DFT results

monoclinic InGaAlAs₃ (No. 8)
functional: AM05
conduction-band effective mass: 0.04 mₑ

orthorhombic Lu₃ScS₃O₄ (No. 38)
functional: MACE-MPA-0+D3(BJ) (machine-learned potential)
ΔHf: -3.08 eV atom⁻¹

rhombohedral YNiNS (No. 166)
functional: r²SCAN
DOS within ~0.2 eV of EF: 0.523 states/eV per atom

hexagonal W₄Ni₃ (No. 191)
functional: vdW-DF3-opt1
DOS within ~0.2 eV of EF: 1.138 states/eV per atom

TaAl2 (Cmmm)
functional: r²SCAN
mass density: 8.168 g/cm^3
average nearest-neighbor distance: 2.720 Å
lattice constant a: 3.912 Å
b: 12.30 Å
c: 3.969 Å
average distance from the Ta site to its 12 nearest neighbors: 2.838 Å

hexagonal TiAu₂Al (No. 194)
functional: GGA-PBEsol
bulk modulus B: 153 GPa

monoclinic LuSbO₂ (No. 12)
functional: GGA-PBEsol
average volume per atom: 16.5 Å3/atom

Li2SrSnTeSe3 (Cm)
functional: r²SCAN+D3(BJ)-ATM
conduction-band effective mass: 0.45 mₑ

trigonal Rh₃Ge₂ (No. 164)
functional: GAM
DOS within ~0.2 eV of EF: 0.301 states/eV per atom

orthorhombic NbCo₃ (No. 69)
functional: DFT-LDA
theoretical energy gap: 0.00 eV

CrAlSe3 (Cmc21)
functional: r²SCAN+rVV10
minimum optical phonon frequency ω_min at the Γ point (imaginary modes negative): 57.45 1/cm

trigonal Mg₃Hg₂ZnS₆ (No. 156)
functional: GGA-PBEsol
minimum optical phonon frequency ω_min at the Γ point (imaginary modes negative): 21.41 1/cm

monoclinic Pb₃Sn₃Se₂Te₄ (No. 12), +3% biaxial strain in the (010) plane
functional: GGA-PBEsol
remark: doubtful: differences from other cells or methods may come from unequal k-meshes, smearings or other settings; without LO-TO splitting
highest phonon wavenumber at q = 0 (without LO–TO splitting): 121 1/cm

Ti2Cr (Cmcm)
functional: MN15-L
DOS within ~0.2 eV of EF: 1.271 states/eV per atom

monoclinic Rh₈CoNi (No. 10)
functional: r²SCAN
remark: doubtful
average volume per atom: 13.3 Å3/atom

rhombohedral Sc₂PN (No. 166)
functional: GGA-PBEsol
product of resistivity and electron mean free path in the ab plane: 19.05 10⁻¹⁶ Ω m²
out-of-plane (c-axis) ρλ product: 39.66 10⁻¹⁶ Ω m²

trigonal AlSnO₃ (No. 162)
functional: MS-B86bl
theoretical energy gap: 2.10 eV

rhombohedral CaLa₂Cu (No. 166)
functional: GGA-PBEsol
minimum optical phonon frequency ω_min at the Γ point (imaginary modes negative): 46.92 1/cm

tetragonal BaPtPb₃ (No. 107)
functional: HSE
minimum optical phonon frequency ω_min at the Γ point (imaginary modes negative): 40.82 1/cm

Ba2HgO2Br2 (C2/m), +2.4% uniaxial strain along [001], other dimensions held
functional: HSE
theoretical smallest direct gap: 5.077 eV

monoclinic GeHfO₃ (No. 11)
functional: GGA-PBEsol
remark: doubtful
direction-averaged hole mass mh (harmonic mean): 1.442 mₑ

trigonal Ba₂TiMnSe₆ (No. 164)
functional: r²SCAN+SOC
remark: not the ground state
theoretical energy gap: 0.00 eV

orthorhombic TaNbRu₃ (No. 63)
functional: DFT-LDA
DOS within ~0.4 eV of EF: 0.726 states/eV per atom

YInOSe2 (P4/nmm)
functional: r²SCAN
remark: doubtful
direction-averaged hole mass mh (harmonic mean): 0.566 mₑ

Al2In2P2AsSb (P1)
functional: M08-HX
theoretical energy gap: 3.45 eV

monoclinic Cs₂Li₂PtO₄ (No. 12)
functional: r²SCAN
minimum optical phonon frequency ω_min at the Γ point (imaginary modes negative): 51.17 1/cm

rhombohedral ordered Si₀.₅Ge₀.₅ (No. 166)
functional: Tersoff (force field)
average volume per atom: 21.3 Å3/atom

orthorhombic Cs₂VI₃F (No. 71), +2% uniaxial strain along [010]
functional: GGA-PBEsol
remark: without LO-TO splitting
highest phonon wavenumber at q = 0 (without LO–TO splitting): 302 1/cm

tetragonal EuIr₂Ge₂ (No. 139)
functional: MACE-MPA-0 (machine-learned potential)
average volume per atom: 18.9 Å3/atom

tetragonal Ba₂LaO₃F (No. 129)
functional: SevenNet-l3i5 (machine-learned potential)
ΔHf: -3.07 eV atom⁻¹

cubic BaMoO₃
functional: GGA-PBEsol
average volume per atom: 12.9 Å3/atom

orthorhombic ordered Sc₀.₈₇₅In₀.₁₂₅N (No. 65)
functional: r²SCAN
conduction-band effective mass: 0.31 mₑ